Q: What does r2SCAN+rVV10 give for a free-standing (101) film of 8 cation layers cut from non-polar orthorhombic (Pbcn) HfO2 (indexed on a 4.9 × 5.7 × 5.2 Å cell, with 3 H2O taken up on each face per 41 Å² cell) (remark: the same calculation in HSE06 missed its lab check; sensitive to the arrangement of H; the k-mesh can miss a band edge)?
A: The E_vac − E_VBM(bulk) averaged over both surfaces is 6.88 eV.

Task: estimate the one-shot HSE06 on r2SCAN+rVV10 orbitals and geometries result for a free-standing Hf0.5Zr0.5O2 slab (parent phase: monoclinic P21/c, orientation: (101), cation layers: 7) (Hf and Zr in alternate planes, bare) (remark: this method missed its lab check; the k-mesh can miss a band edge).
Answer: E_vac − E_VBM(bulk) averaged over both surfaces 7.02 eV

Task: estimate the r2SCAN+rVV10 result for a free-standing ZrO2 slab (parent phase: monoclinic P21/c, orientation: (-111), cation layers: 2) (bare) (remark: the same calculation in HSE06 missed its lab check; the k-mesh can miss a band edge).
Answer: E_vac − E_VBM(bulk) averaged over both surfaces 6.97 eV